DFT results

r2SCAN+D3(BJ) gives Hf2Se3Te (Cm) (under 4 GPa pressure) a V/N of 24 Å³ per atom. GFN1-xTB (tight binding) gives Nb (niobium) (Fddd) ((010) in-plane biaxial strain of +1.5%) a frequency of the lowest Γ-point optical mode (negative values denote imaginary frequencies) of 43.15 cm⁻¹. r2SCAN+rVV10 predicts that AlB3As4 (R3m) (under 10 GPa pressure) has a density of electronic states g(E) within roughly 0.2 eV on either side of the Fermi level of 0.063 states/eV per atom. HSE06+D3(BJ) predicts that β-magnesium chloride (P-3m1) has a calculated lowest direct bandgap of 7.013 eV. Experiment gives MgCl2 (R-3m) a band gap of 9.2 eV. PET-OMat-S (machine-learned potential) gives CoNi5 (P2/m) a V/N of 11 Å³ per atom. DFT-PBEsol gives ScAlO3 (scandium aluminate) (R-3) a formation energy of -3.3 eV per atom. DFT-PBEsol gives the cobalt aluminum boride Co3Al2B2 (Cmmm) a θD from the mean sound velocity of 621.1 K. HSEsol gives WTi3Si2Ge2 (Pmmm) a calculated E_gap of 0.0 eV. r2SCAN+rVV10 gives Ba2LaRuO6 (R-3) (-1.5% biaxial strain in the (0001) plane) (remark: not the ground state) a magnetic moment per atom of 0.3 μB per atom. DFT (LDA) predicts that the zinc magnesium platinum antimonide ZnMgPtSb (F-43m) (same cell size and shape as LiMgPtSb) has a density of electronic states g(E) within roughly 0.2 eV on either side of the Fermi level of 0.441 states/eV per atom and an average electron speed at the Fermi level of 7.656 10⁵ m/s. DFT-r2SCAN gives the sodium tin cadmium telluride Na2SnCd2Te4 (C2/m) (remark: without LO-TO splitting) a highest Γ-point phonon frequency of 165 cm⁻¹. PET-OMAD-S (machine-learned potential) gives half-Heusler HfPtGe (F-43m) (+2.4% strain applied along the [001] axis) (remark: without LO-TO splitting) a highest Γ-point phonon frequency of 182 cm⁻¹.